First-principles data

At the RPBE-D3//r2SCAN+rVV10 level, ClF3 adsorbed on α-cristobalite SiO2(101) with 2.4 × 10¹⁴ OSiMe3 and 2.4 × 10¹⁴ OH per cm² (intact molecule, surface coverage 0.61 nm^-2) (remark: not checked against measurements; distant slab atoms move, so it may depend on the cell's size; one of several forms of this termination; at best metastable, as a reacted form is lower in r2SCAN+rVV10) shows an adsorption energy E_ads (negative = exothermic) of -0.47 eV.

According to HSE06 on r2SCAN geometries, a Zn atom (bonded to 4 O; 3.55 Å from the defect) at interstitial H (charge +1; as a hydroxyl; nearest metals Zn at 2.4 Å, Zn at 2.5 Å, Zn at 2.6 Å, In at 2.7 Å and Zn at 2.9 Å) in non-crystalline InGaZnO4 (remark: such values missed their lab check; a learned potential made the glass; includes a lasting rearrangement of the glass) has a ⁶⁷Zn C_Q of -11.1 MHz.